DFT (PBEsol) predicts that the Sn(Ge)^0 defect (site 5 of 5) in SnGe11 [C222] (24-atom host supercell, Sn-rich regime) has a ΔE_f of 0.25 eV.

DFT (PBEsol) gives a (100) film of BaIn3Bi (about 7 Å thick, with Al for the outermost In) a work function φ of 3.45 eV.

WC predicts that the Vac(O)^0 defect (next to 2 Ti and 2 V) in V4HfTiO10 [Amm2] (48-atom supercell, referenced to the pure elements) (remark: doubtful: it includes the strain energy of another functional's geometry) has a ΔE_f of 5.59 eV.

BLYP gives a (11-20)-oriented surface of ULa2O6 [P-3m1] (3.9 Å thick layer) an ionisation energy of 5.12 eV.

HSE06 hybrid DFT predicts that the N(Al)^0 defect (next to 4 P) in Ga2Al2NP3 [P3m1] (32 atoms/cell) (remark: doubtful) has a cell spin magnetic moment of 0.500 μ_B and a max. atomic spin moment m_s of 0.052 μ_B.

HSE06 hybrid DFT predicts that InBiO2 [R-3m] (remark: doubtful) has an electronic density of states near the Fermi level (within about 0.4 eV) of 0.170 states/eV per atom.

HSE06 hybrid DFT predicts that In2Al3Sb5 [Imm2] has a calculated energy band gap of 1.29 eV.

HSE06 hybrid DFT predicts that CoRu5Ni6Cu3 [P31m] has an electronic density of states near the Fermi level (within about 0.4 eV) of 0.371 states/eV per atom, a spin polarization near the Fermi level of 12.14 % and a max. atomic spin moment m_s of 2.159 μ_B.

HSE06 hybrid DFT gives the B(i)^0 defect in vanadium digermanide [I4/mmm] (27-atom host supercell, V-rich regime) (remark: doubtful: it includes the strain energy of another functional's geometry) a ΔE_f of 0.87 eV.

DFT (PBEsol) predicts that MgLa2FeS6 [R-3] has an electronic density of states near the Fermi level (within about 0.4 eV) of 0.481 states/eV per atom, a spin polarization near the Fermi level of -65.86 % and a max. atomic spin moment m_s of 1.514 μ_B.

DFT (PBEsol) predicts that Li2GeZrSe4 [P2/m] has an electronic density of states near the Fermi level (within about 0.4 eV) of 0.115 states/eV per atom.

r2SCAN meta-GGA gives Ga substituting for Rh in CrRh3 [Pm-3m] (1 in 24) (remark: doubtful) an electronic density of states near the Fermi level (within about 0.4 eV) of 0.980 states/eV per atom, a spin polarization near the Fermi level of 24.10 % and a max. atomic spin moment m_s of 2.840 μ_B.